According to r2SCAN+rVV10, perovskite SrZrO3 with 4 Hf for Zr in 8 formula units (one quasi-random cell, stress-free, space group P-1) (remark: not checked against measurements) has an effective number of neighbours coordinating zirconium of 6, a maximum atomic displacement of Zr relative to its ideal position of 0.00 Å, a mean Hf–X distance (X = bonded atom) of 2.081 Å, a minimum first-shell bond length R$_{min}$ of Hf of 2.076 Å, an effective number of neighbours coordinating hafnium of 6 and a maximum atomic displacement of Hf relative to its ideal position of 0.00 Å.